formula  system  functional  remark  equilibrium charge state at E$_{F}$ = E$_{VBM}$ of monolayer MoS$_{2}$ [e]  thermodynamically stable charge state q at E$_{F}$ = E$_{c}$ of monolayer MoS$_{2}$ [e]
an S vacancy with added F near the interface of amorphous Al2O3 on monolayer MoS2  1.5 Å into the monolayer MoS2 from interface 1  TASK  one site in one model; shallow levels aren't counted  1  0.00